Si at the Σ3 (110) twist grain boundary in bcc Mo, 1.19 solute atoms per nm² | DFT (PBEsol) (remark: the same calculation in r2SCAN missed its lab check) | segregation energy from its most stable site in bulk Mo (negative if bound) (most stable site) -0.11 eV